Computed values

PET-MAD-S 1.6 (machine-learned potential) gives a two-dimensional (2D) nanosheet of InBiSb<sub>4</sub>Se<sub>6</sub>Te<sub>3</sub> an alloy formation energy referenced to the corresponding Bi<sub>2</sub>Sb<sub>4</sub>Se<sub>6</sub>Te<sub>3</sub> and In<sub>2</sub>Sb<sub>4</sub>Se<sub>6</sub>Te<sub>3</sub> sheets of 1.276 meV per atom.